Computed values

a 6-atom Pd cluster on monolayer MoTe2, lowest form found, unreacted with the surface | rev-vdW-DF2 (remark: the same calculation in r2SCAN+rVV10 missed its lab check; rests on an intact structure that is metastable against reacting with the surface) | E_frag (4 + 2 atoms, fragments adsorbed): 0.92 eV | E_frag (3 + 3 atoms, fragments adsorbed): 0.70 eV
Sn_6 on H-terminated Si(100)-(2×1), one H per dimer atom, most stable cluster geometry obtained, surface reaction not included | DFT-PBEsol (remark: the same calculation in r2SCAN+rVV10 missed its lab check; includes a change of depth between the clusters; rests on an intact structure that is metastable against reacting with the surface) | E_frag (4 + 2 atoms, fragments adsorbed): 2.79 eV